rhombohedral titanium borate (space group R-3c), at the lattice parameters of LuBO3 | GGA-PBEsol | density of states within about 0.2 eV of the Fermi level: 0.824 states/eV per atom | spin polarisation near the Fermi level: 100 % | largest spin moment on one atom: 0.841 μB
Ca2ZrTiO6 (space group P4/mmm) | GGA-PBEsol | density: 4.147 g/cm³ | mean distance to the nearest neighbour: 2.104 Å | lattice constant a: 3.992 Å | lattice constant c: 7.919 Å | mean distance from the Ca site to its 12 nearest neighbours: 2.817 Å